Simulation summary

According to TASK, C dangling-bond defect with three C back-bonds near the SiO2/diamond(111) interface (0.9 Å into the diamond from interface 1) (remark: one site in one model; the same calculation in HSE06 failed its lab check on Si and SiC) has a transition level above valence band of diamond (0/-1) of 2.41 eV.